Formula; System; Theory; Remark; ¹⁷O quadrupolar coupling constant C_Q [MHz]
non-crystalline InGaZnO4; "O atom (bonded to 1 In and 2 Ga; 3.03 Å from the defect) at an O vacancy holding one H (charge +1; as H on metal; the missing O was bonded to 3 In and 1 Ga; nearest metals In at 1.9 Å, In at 2.1 Å, Ga at 2.4 Å, In at 2.4 Å and Ga at 3.3 Å)"; LAK on r2SCAN geometries; "such values missed their lab check; a learned potential made the glass; includes a lasting rearrangement of the glass; the sign means little, as η is near 1"; 4.35